Relaxed structures from a DFT study of Mo substituting for Al at the Σ3 (112)[1-10] symmetric tilt grain boundary in CsCl-type IrAl

They can include metastable forms and reference structures, such as a clean host or a free molecule. Learned potentials proposed many of the starting structures, and made any amorphous part.

A slab (Al79Ir80Mo), relaxed in r2SCAN with the first 24 atoms held:
160
Lattice="8.4672 5.1851 0 -8.4672 5.1851 0 0 0 36.31" pbc="T T F"
Al -0.002 0.932 17.431
Ir -4.236 3.514 17.407
Ir -0.002 3.514 17.407
Ir 4.231 3.514 17.407
Al -4.236 6.117 17.431
Al -0.002 6.117 17.431
Al 4.231 6.117 17.431
Ir -0.002 8.699 17.407
Ir -2.119 1.817 18.763
Ir 2.114 1.817 18.763
Al -6.353 4.407 18.77
Al -2.119 4.407 18.77
Al 2.114 4.407 18.77
Al 6.348 4.407 18.77
Ir -2.119 7.002 18.763
Ir 2.114 7.002 18.763
Al -0.002 0.924 20.101
Ir -4.236 3.503 20.126
Ir -0.002 3.503 20.126
Ir 4.231 3.503 20.126
Al -4.236 6.109 20.101
Al -0.002 6.109 20.101
Al 4.231 6.109 20.101
Ir -0.002 8.688 20.126
Al -6.35 5.966 6.5
Al -2.116 5.966 6.5
Al 2.117 5.966 6.5
Al 6.351 5.966 6.5
Ir -2.118 3.37 6.652
Ir 2.116 3.37 6.652
Ir -2.118 8.555 6.652
Ir 2.116 8.555 6.652
Al -4.236 4.299 7.506
Al -0.003 4.299 7.506
Al 4.231 4.299 7.506
Al -0.002 9.484 7.505
Ir 0 1.658 7.676
Ir -4.234 6.843 7.676
Ir 0 6.843 7.676
Ir 4.234 6.843 7.676
Al -2.12 2.575 8.923
Al 2.114 2.575 8.923
Al -2.12 7.76 8.923
Al 2.114 7.76 8.923
Ir -6.354 5.171 8.963
Ir -2.121 5.171 8.963
Ir 2.113 5.171 8.963
Ir 6.346 5.171 8.963
Al -0.004 0.877 10.071
Al -4.237 6.062 10.071
Al -0.004 6.062 10.071
Al 4.23 6.062 10.071
Ir -4.238 3.475 10.155
Ir -0.004 3.475 10.155
Ir 4.229 3.475 10.155
Ir -0.004 8.66 10.155
Al -6.354 4.333 11.349
Al -2.12 4.333 11.349
Al 2.114 4.333 11.349
Al 6.347 4.333 11.349
Ir -2.121 1.738 11.372
Ir 2.112 1.738 11.372
Ir -2.121 6.923 11.372
Ir 2.112 6.923 11.372
Ir -0.004 0.031 12.587
Al -4.237 2.62 12.553
Al -0.003 2.62 12.553
Al 4.23 2.62 12.553
Ir -4.238 5.216 12.587
Ir -0.004 5.216 12.587
Ir 4.229 5.216 12.587
Al -0.003 7.805 12.553
Ir -2.12 3.488 13.798
Ir 2.113 3.487 13.798
Al -6.354 6.077 13.803
Al -2.12 6.077 13.803
Al 2.113 6.077 13.802
Al 6.347 6.077 13.803
Ir -2.12 8.672 13.798
Ir 2.113 8.672 13.798
Ir -0.003 1.771 14.999
Al -4.237 4.363 15.018
Al -0.003 4.363 15.018
Al 4.23 4.363 15.018
Ir -4.237 6.956 14.999
Ir -0.003 6.956 14.999
Ir 4.23 6.956 14.999
Al -0.003 9.548 15.018
Ir -6.353 5.231 16.248
Ir -2.119 5.231 16.248
Ir 2.114 5.231 16.248
Ir 6.348 5.231 16.248
Al -2.119 2.633 16.271
Al 2.114 2.633 16.271
Al -2.119 7.818 16.272
Al 2.114 7.819 16.271
Al -2.119 2.627 21.269
Al 2.114 2.627 21.267
Ir -6.353 5.228 21.279
Ir -2.119 5.228 21.281
Ir 2.114 5.228 21.279
Ir 6.348 5.228 21.281
Al -2.119 7.812 21.267
Al 2.115 7.811 21.267
Ir -0.004 1.755 22.533
Al -4.235 4.349 22.51
Al -0.005 4.349 22.51
Al 4.231 4.351 22.511
Ir -4.236 6.94 22.534
Ir -0.004 6.94 22.534
Ir 4.232 6.939 22.534
Al -0.004 9.536 22.511
Ir -2.12 3.486 23.728
Ir 2.111 3.488 23.721
Al -6.353 6.072 23.745
Al 2.113 6.072 23.745
Ir -2.121 8.669 23.727
Ir 2.116 8.673 23.721
Al -2.119 6.075 23.754
Al 6.347 6.072 23.755
Ir 0 0.002 24.941
Ir -4.23 5.19 24.944
Ir -0.011 5.19 24.945
Ir 4.226 5.187 24.942
Al -4.232 2.597 24.964
Al -0.008 2.597 24.964
Al 4.233 2.601 24.965
Al -0.006 7.786 24.964
Ir -2.121 1.74 26.178
Ir 2.11 1.746 26.151
Al -6.335 4.337 26.226
Al -2.119 4.336 26.244
Al 2.094 4.337 26.226
Al 6.347 4.334 26.238
Ir 2.116 6.932 26.152
Ir -2.121 6.952 26.209
Ir -4.228 3.43 27.348
Ir -0.013 3.429 27.348
Ir 4.19 3.442 27.344
Ir 0.035 8.627 27.342
Al 0.004 0.834 27.383
Al -4.224 6.013 27.384
Al -0.014 6.013 27.386
Al 4.222 6.019 27.383
Ir -6.322 5.121 28.627
Ir 2.083 5.12 28.627
Ir 6.346 5.06 28.649
Ir -2.117 5.05 28.678
Al -2.12 2.544 28.845
Al 2.089 2.576 28.791
Al 2.138 7.76 28.786
Mo -2.119 7.756 28.921
Ir 0.006 1.613 29.654
Ir -4.241 6.829 29.665
Ir 0.003 6.829 29.667
Ir 4.222 6.798 29.654
Al -4.242 4.211 29.817
Al 0.005 4.211 29.818
Al 4.174 4.235 29.847
Al 0.053 9.42 29.846

A slab (Al79Ir80Mo), relaxed in r2SCAN with the first 24 atoms held:
160
Lattice="8.4672 5.1851 0 -8.4672 5.1851 0 0 0 36.31" pbc="T T F"
Al -0.002 0.932 17.431
Ir -4.236 3.514 17.407
Ir -0.002 3.514 17.407
Ir 4.231 3.514 17.407
Al -4.236 6.117 17.431
Al -0.002 6.117 17.431
Al 4.231 6.117 17.431
Ir -0.002 8.699 17.407
Ir -2.119 1.817 18.763
Ir 2.114 1.817 18.763
Al -6.353 4.407 18.77
Al -2.119 4.407 18.77
Al 2.114 4.407 18.77
Al 6.348 4.407 18.77
Ir -2.119 7.002 18.763
Ir 2.114 7.002 18.763
Al -0.002 0.924 20.101
Ir -4.236 3.503 20.126
Ir -0.002 3.503 20.126
Ir 4.231 3.503 20.126
Al -4.236 6.109 20.101
Al -0.002 6.109 20.101
Al 4.231 6.109 20.101
Ir -0.002 8.688 20.126
Mo -2.119 5.917 6.427
Al 6.349 5.943 6.446
Al -6.374 5.938 6.499
Al 2.136 5.939 6.501
Ir -2.117 3.368 6.65
Ir -2.124 8.512 6.581
Ir 2.169 3.338 6.66
Ir 2.06 8.525 6.66
Al -4.275 4.244 7.467
Al 0.037 4.244 7.471
Al 4.261 4.292 7.504
Al -0.037 9.476 7.497
Ir -4.179 6.79 7.625
Ir -0.062 6.791 7.627
Ir -0.015 1.633 7.682
Ir 4.247 6.82 7.682
Al -2.119 2.544 8.938
Al 2.094 2.569 8.928
Ir -2.12 5.153 8.935
Al -2.12 7.779 8.906
Al 2.132 7.753 8.928
Ir -6.344 5.168 8.957
Ir 2.102 5.17 8.957
Ir 6.349 5.164 8.96
Al -0.005 0.869 10.075
Ir 4.219 3.464 10.136
Al -4.234 6.059 10.069
Al -0.005 6.059 10.071
Al 4.233 6.053 10.074
Ir 0.008 8.65 10.136
Ir -4.225 3.476 10.155
Ir -0.016 3.477 10.156
Al -6.352 4.329 11.348
Al 2.113 4.329 11.348
Al 6.347 4.33 11.342
Ir -2.12 1.738 11.387
Ir 2.11 1.734 11.366
Al -2.12 4.328 11.368
Ir -2.12 6.916 11.357
Ir 2.116 6.919 11.366
Al 4.231 2.619 12.547
Al -0.003 7.804 12.547
Ir -0.003 0.026 12.583
Al -4.236 2.618 12.555
Al -0.004 2.618 12.556
Ir -4.239 5.216 12.585
Ir -0.002 5.216 12.586
Ir 4.229 5.211 12.582
Ir -2.12 3.491 13.807
Ir 2.113 3.484 13.795
Al -6.356 6.075 13.802
Al -2.12 6.078 13.801
Al 2.115 6.075 13.802
Al 6.347 6.075 13.806
Ir -2.12 8.669 13.791
Ir 2.114 8.669 13.794
Ir -0.004 1.77 15
Al -4.237 4.363 15.019
Al -0.003 4.363 15.019
Al 4.231 4.361 15.016
Ir -4.237 6.955 14.996
Ir -0.003 6.955 14.997
Ir 4.23 6.954 14.999
Al -0.003 9.547 15.016
Ir -6.353 5.23 16.246
Ir 2.114 5.23 16.247
Ir 6.347 5.23 16.247
Al -2.119 2.633 16.275
Al 2.115 2.632 16.271
Ir -2.119 5.234 16.251
Al -2.119 7.818 16.271
Al 2.114 7.817 16.271
Al -2.119 2.627 21.268
Al 2.114 2.627 21.269
Ir -6.353 5.228 21.278
Ir -2.119 5.228 21.278
Ir 2.114 5.228 21.278
Ir 6.348 5.228 21.278
Al -2.119 7.812 21.269
Al 2.115 7.812 21.269
Ir -0.003 1.754 22.534
Al -4.237 4.35 22.512
Al -0.003 4.35 22.512
Al 4.23 4.35 22.512
Ir -4.237 6.939 22.534
Ir -0.003 6.939 22.534
Ir 4.23 6.939 22.534
Al -0.003 9.535 22.512
Ir -2.121 3.487 23.723
Ir 2.112 3.487 23.723
Al -6.354 6.07 23.748
Al -2.12 6.07 23.748
Al 2.114 6.07 23.748
Al 6.347 6.07 23.748
Ir -2.121 8.672 23.723
Ir 2.112 8.672 23.723
Ir -4.238 5.186 24.944
Ir -0.004 5.186 24.944
Ir 4.229 5.186 24.945
Ir 8.463 5.186 24.945
Al -4.237 2.6 24.966
Al -0.003 2.6 24.966
Al 4.23 2.6 24.966
Al -0.003 7.785 24.966
Ir -2.121 1.741 26.157
Ir 2.113 1.741 26.157
Al -6.354 4.329 26.24
Al -2.12 4.329 26.24
Al 2.113 4.329 26.24
Al 6.347 4.329 26.24
Ir -2.121 6.926 26.157
Ir 2.113 6.926 26.157
Al -0.003 0.839 27.388
Ir -4.237 3.436 27.351
Ir -0.004 3.436 27.351
Ir 4.23 3.436 27.351
Al -4.236 6.024 27.388
Al -0.003 6.024 27.388
Al 4.231 6.024 27.388
Ir -0.004 8.621 27.351
Ir -6.35 5.107 28.639
Ir -2.116 5.107 28.639
Ir 2.117 5.107 28.639
Ir 6.351 5.107 28.639
Al -2.119 2.563 28.804
Al 2.115 2.563 28.804
Al -2.119 7.748 28.804
Al 2.115 7.748 28.804
Ir -0.001 1.633 29.66
Ir -4.234 6.818 29.66
Ir -0.001 6.818 29.66
Ir 4.233 6.819 29.66
Al -4.233 4.229 29.813
Al 0.001 4.229 29.813
Al 4.234 4.229 29.813
Al 0.001 9.414 29.813

A slab (Al79Ir80Mo), relaxed in r2SCAN with the first 24 atoms held:
160
Lattice="8.4672 5.1851 0 -8.4672 5.1851 0 0 0 36.31" pbc="T T F"
Al -0.002 0.932 17.431
Ir -4.236 3.514 17.407
Ir -0.002 3.514 17.407
Ir 4.231 3.514 17.407
Al -4.236 6.117 17.431
Al -0.002 6.117 17.431
Al 4.231 6.117 17.431
Ir -0.002 8.699 17.407
Ir -2.119 1.817 18.763
Ir 2.114 1.817 18.763
Al -6.353 4.407 18.77
Al -2.119 4.407 18.77
Al 2.114 4.407 18.77
Al 6.348 4.407 18.77
Ir -2.119 7.002 18.763
Ir 2.114 7.002 18.763
Al -0.002 0.924 20.101
Ir -4.236 3.503 20.126
Ir -0.002 3.503 20.126
Ir 4.231 3.503 20.126
Al -4.236 6.109 20.101
Al -0.002 6.109 20.101
Al 4.231 6.109 20.101
Ir -0.002 8.688 20.126
Al -2.119 5.891 6.429
Al -6.413 5.884 6.46
Al 2.18 5.884 6.46
Al 6.347 5.971 6.478
Ir -2.119 8.502 6.505
Ir 2.14 3.296 6.647
Ir -2.12 3.351 6.633
Ir 2.091 8.482 6.648
Al 4.24 4.288 7.446
Al -0.011 9.471 7.446
Al -4.256 4.245 7.458
Al 0.016 4.243 7.455
Ir -0.008 1.623 7.67
Ir -4.285 6.76 7.66
Ir 0.048 6.757 7.658
Ir 4.237 6.811 7.672
Mo -2.117 7.746 8.697
Al -2.118 2.563 8.916
Al 2.101 2.557 8.929
Ir -2.122 5.145 8.945
Al 2.124 7.741 8.93
Ir -6.364 5.144 8.958
Ir 2.123 5.144 8.958
Ir 6.345 5.175 8.97
Al 0.001 0.874 10.077
Ir -4.232 3.465 10.147
Ir -0.009 3.467 10.148
Ir 4.246 3.469 10.132
Al -4.244 6.046 10.078
Al 0.004 6.046 10.076
Al 4.225 6.057 10.077
Ir -0.022 8.656 10.135
Al -6.351 4.327 11.348
Al 2.112 4.326 11.348
Ir -2.12 1.74 11.38
Ir 2.116 1.734 11.368
Al -2.12 4.327 11.353
Al 6.347 4.327 11.355
Ir -2.12 6.916 11.36
Ir 2.11 6.92 11.368
Al 4.233 2.618 12.547
Al -0.006 7.803 12.549
Ir 0.002 0.028 12.584
Al -4.235 2.618 12.552
Al -0.004 2.619 12.553
Ir -4.237 5.212 12.586
Ir -0.003 5.213 12.586
Ir 4.226 5.213 12.584
Ir -2.12 3.488 13.804
Ir 2.113 3.484 13.796
Al -6.352 6.074 13.804
Al -2.12 6.076 13.801
Al 2.113 6.074 13.804
Al 6.347 6.076 13.803
Ir -2.12 8.67 13.796
Ir 2.114 8.668 13.795
Ir -0.003 1.769 14.998
Al -4.236 4.362 15.019
Al -0.003 4.362 15.019
Al 4.23 4.362 15.017
Ir -4.237 6.955 14.997
Ir -0.003 6.956 14.998
Ir 4.231 6.954 14.998
Al -0.003 9.547 15.017
Ir -6.353 5.23 16.247
Ir -2.12 5.233 16.249
Ir 2.114 5.231 16.247
Ir 6.348 5.23 16.247
Al -2.119 2.633 16.273
Al 2.115 2.632 16.272
Al -2.119 7.817 16.273
Al 2.114 7.817 16.272
Al -2.119 2.627 21.269
Al 2.114 2.627 21.269
Ir -6.353 5.228 21.278
Ir -2.119 5.228 21.278
Ir 2.114 5.228 21.278
Ir 6.348 5.228 21.278
Al -2.119 7.812 21.268
Al 2.114 7.812 21.269
Ir -0.003 1.754 22.534
Al -4.237 4.35 22.512
Al -0.003 4.35 22.512
Al 4.23 4.35 22.512
Ir -4.237 6.939 22.534
Ir -0.003 6.939 22.534
Ir 4.23 6.939 22.534
Al -0.003 9.536 22.512
Ir -2.121 3.487 23.723
Ir 2.113 3.487 23.723
Al -6.353 6.07 23.748
Al -2.12 6.07 23.748
Al 2.114 6.07 23.748
Al 6.347 6.07 23.748
Ir -2.121 8.672 23.723
Ir 2.112 8.672 23.723
Ir -0.004 0.002 24.944
Ir -4.238 5.187 24.944
Ir -0.004 5.187 24.944
Ir 4.229 5.187 24.944
Al -4.237 2.6 24.966
Al -0.003 2.6 24.966
Al 4.23 2.6 24.966
Al -0.003 7.785 24.966
Ir -2.121 1.741 26.157
Ir 2.113 1.741 26.157
Al -6.354 4.329 26.24
Al -2.12 4.329 26.24
Al 2.114 4.329 26.24
Al 6.347 4.329 26.24
Ir -2.121 6.926 26.157
Ir 2.113 6.926 26.157
Al -0.003 0.839 27.388
Ir -4.237 3.436 27.351
Ir -0.004 3.436 27.351
Ir 4.23 3.436 27.351
Al -4.236 6.024 27.388
Al -0.003 6.024 27.388
Al 4.231 6.024 27.388
Ir -0.004 8.621 27.351
Ir -6.35 5.107 28.639
Ir -2.116 5.107 28.639
Ir 2.117 5.107 28.639
Ir 6.351 5.107 28.639
Al -2.119 2.563 28.804
Al 2.115 2.563 28.804
Al -2.119 7.748 28.804
Al 2.115 7.748 28.804
Ir 0 1.633 29.66
Ir -4.234 6.819 29.66
Ir -0.001 6.819 29.66
Ir 4.233 6.819 29.66
Al -4.233 4.229 29.813
Al 0.001 4.229 29.813
Al 4.234 4.229 29.813
Al 0.001 9.414 29.813
